When the reaction SiH3CH3(g) → SiH2CH3* + H* (dissociative adsorption) at the two atoms of one dimer (bare Ge and bare Ge) on otherwise H-covered Si(001)-2×1 (2.36 nm² cell) is calculated with r2SCAN+rVV10, the product-state bond length of the newly formed Si–Ge bond is 2.38 Å and the product-state bond length of the newly formed H–Ge bond is 1.54 Å.